First-principles data

Calculations on the C_Ge-Bi_Ge associate in germanium (at the measured lattice, charge 0, spin 1/2, about C3v symmetry, nucleus: Ge with 4 Ge at 2.43 to 2.45 Å, 6.61 Å from the atom with the most spin, mean of 3 alike) with PBEsol on HSE06 geometries (remark: the isotropic part lacks core polarization) yield an isotropic ⁷³Ge hyperfine coupling a of -6.45 MHz and an axial ⁷³Ge hyperfine coupling b (A∥ = a + 2b) of -0.42 MHz.

Calculations on Y on Ge's site in α-quartz GeO2 (P3121) (charge 0, spin 1/2, about C1 symmetry, nucleus: Ge with 4 O at 1.73 to 1.74 Å, 4.43 Å from the atom with the most spin) with HSE06 (remark: a lower, rearranged state exists; the isotropic part lacks core polarization) yield an isotropic ⁷³Ge hyperfine coupling a of 0.77 MHz and an axial ⁷³Ge hyperfine coupling b (A∥ = a + 2b) of -0.02 MHz.